First-principles data

According to HSE06+D3, HI (Cmc21) (at 1 GPa) has a lattice constant a of 6.538 Å, a lattice constant b of 5.663 Å, a lattice constant c of 5.799 Å, a density of 3.957 g/cm³, a mean distance to the nearest neighbour of 1.634 Å and a mean distance from the I site to its first shell of neighbours of 1.634 Å. Experiment gives HI (phase not stated) at ambient pressure a density of 3.58 g/cm³ (corrected to 0 K).

At the r2SCAN meta-GGA level, monoclinic LuNbSe₄ (C2/c) shows a lattice constant a of 8.071 Å, a lattice constant b of 14.01 Å, a lattice constant c of 6.410 Å, a density of 6.678 g/cm³, a mean distance to the nearest neighbour of 2.570 Å and a β of the conventional cell of 126.8 °.

At the r2SCAN meta-GGA level, monoclinic As₄Cd₄CsK₂Rb (C2/m) shows a lattice constant a of 22.64 Å, a lattice constant b of 4.555 Å, a lattice constant c of 7.882 Å, a density of 4.555 g/cm³, a mean distance to the nearest neighbour of 2.986 Å and a β of the conventional cell of 110.3 °.

According to r2SCAN meta-GGA, rhombohedral Al₂B₄Hf₃ (R32) (+1.6% uniaxial strain parallel to [1-100]) has a lattice constant a of 6.058 Å, a lattice constant c of 10.72 Å, a density of 9.342 g/cm³, a mean distance to the nearest neighbour of 2.106 Å, a shortest distance from B to its first shell of neighbours of 1.786 Å and a longest distance from B to its first shell of neighbours of 1.798 Å.

At the r²SCAN+D3(BJ) level, Zr2SSeTe2 (P3m1) (at 1 GPa) shows a lattice constant a of 3.829 Å, a lattice constant c of 12.59 Å, a density of 5.699 g/cm³, a mean distance to the nearest neighbour of 2.709 Å, a shortest distance from Te to its first shell of neighbours of 2.897 Å and a longest distance from Te to its first shell of neighbours of 2.906 Å.

At the r2SCAN meta-GGA level, hexagonal silver fluoride (AgF) (P6₃/mmc) (biaxially strained by +1.2% in the (0001) plane) shows a lattice constant a of 3.192 Å, a lattice constant c of 6.492 Å, a density of 7.354 g/cm³, a mean distance to the nearest neighbour of 2.456 Å, a shortest distance from F to its first shell of neighbours of 2.456 Å and a longest distance from F to its first shell of neighbours of 2.456 Å. Experiment gives unstrained AgF (rock salt (B1), Fm-3m) a density of 7.076 g/cm³.

At the r2SCAN meta-GGA level, δ-AuSn (P6₃/mmc) shows a lattice constant a of 4.358 Å, a lattice constant c of 5.582 Å, a density of 11.42 g/cm³ and a mean distance to the nearest neighbour of 2.834 Å. Experiment gives it a = 4.323, c = 5.517 Å (δ) and a density of 11.74 g/cm³ (δ, NiAs type).

According to r2SCAN meta-GGA, orthorhombic AlAs₂Ga₃Sb₂ (Pmm2) has a lattice constant a of 4.182 Å, a lattice constant b of 4.182 Å, a lattice constant c of 11.81 Å, a density of 5.063 g/cm³ and a mean distance to the nearest neighbour of 2.529 Å.